ZrTi3C2S2 (space group P3m1), (11-20) surface, 8.1 Å film | PBEsol | surface energy per unit area 2.5 J m⁻²
Sc2Fe2CSn2 (010) surface (space group C2/m), 8.4 Å thick film | HSE06 (remark: doubtful: it includes the strain energy of another functional's geometry) | surface energy per unit area 1.6 J m⁻²
Ni5CuAl4 (110) surface (space group P4/mmm), 8.1 Å thick film | MACE-MPA-0 (machine-learned potential) | surface energy per unit area 1.6 J m⁻²
Ru2AgCu3 (010) surface (space group Amm2), 6.3 Å thick film | HSE06 (remark: doubtful: it includes the strain energy of another functional's geometry) | surface energy per unit area 1.5 J m⁻²